Computed values

Formula & System & Functional & Remark & Mean H-N ICOHP (added H bonded to 1 N) [eV] & Mean H-N bond order ICOBI (added H bonded to 1 N) \\
\hline
GaN(0001) with every outermost Ga singly capped (NH$_{2}$:NH$_{3}$ = 3:1), after adsorptive uptake of 5.7 HF nm⁻² & 1.05 nm² surface cell & r2SCAN+rVV10 & from a provisional projection; the polar slab has an unscreened field & -8.78 & 0.83 \\
AlN(0001) with every outermost Al singly capped (OH:H$_{2}$O = 3:1), after adsorptive uptake of 4.0 HCl nm⁻² & 1.00 nm² surface cell & r2SCAN+rVV10 & a rebuilt layer, which a real surface needn't reach; from a provisional projection; the polar slab has an unscreened field; the starting surface has a lower form & -9.10 & 0.81 \\